Simulation summary

Compound, Space group, System, Functional, Remark, Result
amorphous InGaZnO4, -, "O atom (neighbours Ga at 1.94 Å (which has 3 O), Zn at 1.94 Å (5 O), In at 2.18 Å (6 O), In at 2.20 Å (6 O); 3.75 Å from the defect) at an O vacancy holding one H (charge -1; as H on metal; the missing O was bonded to 1 In, 2 Ga and 1 Zn; nearest metals Ga at 2.0 Å, Zn at 2.0 Å, Ga at 2.2 Å, In at 2.4 Å and Zn at 3.3 Å)", HSE06 ΔSCF on r²SCAN geometries, "not checked against measurements; a learned potential made the glass; it may ionize in a larger cell; metals trap two of the electrons, and in HSE06 such forms are almost never as stable as charge +1; without the cell's charged background, about 0.2 eV higher per unit of positive charge", core-level O 1s binding-energy shift (relative to its element's mean in the defect-free film) -0.40 eV
"(2×1)-reconstructed Si(100) surface with one Si–OH and one Si–H per dimer, all Si–OH on the same side of the row", -, "O atom (bonded to 2 Si of the surface) of reacted MeSO3H (split into CH4O2S (with no bond to the surface) and O (on Si)), adsorption density 0.85 nm⁻²", PBEsol ΔSCF on r²SCAN+rVV10 geometries, not checked against measurements; other products may be lower, core-level O 1s binding-energy shift (relative to O bonded to S in gaseous MeSO3H) -2.76 eV
monoclinic zirconia, P21/c, "Sn at the Zr position, charge 0, atom: O with 3 Zr at 2.12 to 2.23 Å and 1 Sn at 2.42 Å, 2.4 Å from the defect", r²SCAN ΔSCF, such values missed their lab check, core-level O 1s binding-energy shift (relative to the same site in the perfect crystal) -0.29 eV; core-level O 1s binding-energy shift (relative to the mean over O's sites in the perfect crystal) -0.07 eV; initial-state part of the O 1s shift (relative to the same site in the perfect crystal) -0.24 eV; final-state (screening) part of the O 1s shift (relative to the same site in the perfect crystal) -0.05 eV
amorphous HfO2 between TiN(001) electrodes with 5.2 more O per nm², -, O atom (bonded to 1 B at 1.38 Å and 2 Hf at 2.15 to 2.26 Å; bonded to the added B; 3.5 Å into the amorphous HfO2 from the electrode's outer plane) at interstitial B (2.4 Å into the amorphous HfO2 from the electrode's outer plane) in a stack, r²SCAN ΔSCF, "atoms' shifts narrowly missed their lab check; one small model of the interface; the stack has a lower, rebuilt form; includes a wider rearrangement of the stack; the shift's zero is unsure by a few tenths of an eV", core-level O 1s binding-energy shift (relative to the mean line 3 to 5.5 Å from the metal in the amorphous HfO2 without the defect) 1.42 eV
amorphous oxide with a metal composition of In:Ga:Zn = 1:1:2, -, "O atom (of a hydroxyl; neighbours Ga at 1.87 Å (which has 4 O), Zn at 1.93 Å (4 O); H at 1.012 Å; 1.01 Å from the defect) at interstitial H (charge +1; as a hydroxyl; nearest metals Zn at 2.3 Å, Ga at 2.4 Å, Ga at 2.7 Å, Zn at 2.9 Å and Zn at 3.1 Å)", LAK ΔSCF on r²SCAN geometries, "a learned potential made the glass; includes a lasting rearrangement of the glass; without the cell's charged background, about 0.2 eV higher per unit of positive charge", core-level O 1s binding-energy shift (relative to its element's mean in the defect-free film) 1.58 eV
amorphous Ga2O3, -, "O atom (of a hydroxyl; neighbours Ga at 1.89 Å (which has 4 O), Ga at 1.99 Å (5 O); H at 0.985 Å; 0.98 Å from the defect) at interstitial H (charge +1; as a hydroxyl; nearest metals Ga at 2.4 Å, Ga at 2.5 Å, Ga at 2.8 Å, Ga at 3.3 Å and Ga at 3.3 Å)", HSE06 ΔSCF on r²SCAN geometries, "a learned potential made the glass; includes a lasting rearrangement of the glass; without the cell's charged background, about 0.2 eV higher per unit of positive charge", core-level O 1s binding-energy shift (relative to its element's mean in the defect-free film) 1.22 eV
SiO2 on (001)-oriented Si0.75Ge0.25 strained to match the silicon lattice, -, O atom (bonded to 2 Si at 1.63 to 1.64 Å with an angle of 132°; 2.5 Å from the defect's centre; 2.8 Å into the amorphous SiO2 from the interface) at an O vacancy (charge 0; 2.7 Å into the amorphous SiO2 from the interface) in a stack, r²SCAN ΔSCF on HSE06 geometries, atoms' shifts narrowly missed their lab check; one small model of the interface; the alloy is an ordered stand-in, core-level O 1s binding-energy shift (relative to the same atom without the defect) -0.31 eV
ordered Hf0.5Zr0.5O2, Pc, "O-H pair (O_i–H_i), polar orthorhombic phase, Hf and Zr in alternate (001) planes, charge -1, on the O site with 2 Hf at 2.04 to 2.14 Å and 1 Zr at 2.17 Å, atom: O with 2 Hf at 2.05 to 2.07 Å, 1 Zr at 2.18 Å and 5 O at 2.35 to 2.65 Å, part of the defect", HSE06 ΔSCF on r²SCAN geometries, such values missed their lab check, core-level O 1s binding-energy shift (relative to the mean over O's sites in the perfect crystal) -0.94 eV